Computed values

When the (001) surface of PtPS in P213 (8.7 Å film) is calculated with r2SCAN+D3(BJ), the work function is 5.43 eV.

When the (100) face of GaNi2Ge2 in Pmmn (thickness t = 8.0 Å) is calculated with DFT (PBEsol), the work function is 4.67 eV.

In the lab, Mo (bcc, Im-3m) shows a work function of 4.53 eV (single crystal, (001) face). We ran DFT-LDA on the (001) face of molybdenum in Pm-3n (thickness t = 5.6 Å) and found that its work function is 4.39 eV.

When Nb substituting for Mo in a sheet of ZnMoF6 (1 in 4) is calculated with DFT (PBEsol), the work function is 5.62 eV.